Computed values

* Ga₄NP₂As (space group Pmm2): PET-OMat-S (machine-learned potential) formation energy from the elements -0.26 eV per atom
* ZnCd2S3 (space group Cmc21): WC (remark: doubtful: it includes the strain energy of another functional's geometry) formation energy from the elements -0.68 eV per atom
* LiLa₂AuO₂S₂ (space group P4̄m2): r2SCAN formation energy from the elements -2.43 eV per atom
* ordered Li₀.₅K₁.₅S (space group P4̄m2): PBEsol formation energy from the elements -1.02 eV per atom
* Ga4AlAs2N3 (space group P1): HSE06 (remark: doubtful: it includes the strain energy of another functional's geometry) formation energy from the elements -0.42 eV per atom
* CsNa₂As (space group R3m): LDA (remark: doubtful: it includes the strain energy of another functional's geometry) formation energy from the elements -0.37 eV per atom
* La₃YAl₄S₁₂ (space group Pm): r2SCAN formation energy from the elements -1.87 eV per atom
* BaAg2SiS4 (space group I222): SCAN (remark: doubtful: it includes the strain energy of another functional's geometry) formation energy from the elements -1.08 eV per atom